Simulation summary

r2SCAN+rVV10 predicts that rhombohedral Tl3AsS3 (R3m, rhombohedral) has a number of electrons in occupied 6s states per Tl atom of 1.8, an occupied Tl 6s band centre relative to the VBM of -4.33 eV, a number of electrons in occupied 6p states per Tl atom of 1.0, a number of electrons in occupied 4s states per As atom of 1.7, an occupied As 4s band centre relative to the VBM of -10.50 eV and a number of electrons in occupied 4p states per As atom of 2.8. r2SCAN predicts that NiPd2Pt9 (P4/mmm) has a nearest-neighbour bond length d(Ni–Pt) of 2.70 angstrom, a closest Pt–Pt contact distance of 2.70 angstrom and a nearest-neighbour bond length d(Pd–Pt) of 2.76 angstrom. r2SCAN predicts that monoclinic MgAu2In (Pm, monoclinic) has an Au 5d partial density of states at the Fermi level per eV per Au atom of 0.065, an In 5s partial density of states at the Fermi level per eV per In atom of 0.14 and an In 5p partial density of states at the Fermi level per eV per In atom of 0.38. r2SCAN+rVV10 gives hexagonal Rb4Au6S5 (P-62c, hexagonal) a bulk modulus B0 of 23 GPa.